Calculated properties

At the DFT (r2SCAN) level, CaLa$_4$Mg (space group P4/mmm) (remark: metallic, and in good metals electrons carry most of the heat) shows a K/μ of 1.65, a longitudinal speed of sound of 3.02 km/s, a shear-wave speed c$_s$ of 1.75 km/s, a v$_m$ of 1.94 km/s, a Debye temp. of 174 K and a κ$_{ph}$,min of 0.33 W/(m·K). At the DFT (r2SCAN) level, Ca$_2$Ir$_4$ZnAs$_3$ (space group P-4m2) shows a 4p orbital population per As atom (occupied states) of 3.7 and an As 4p-band center vs. E$_F$ (occupied states) of -5.02 eV.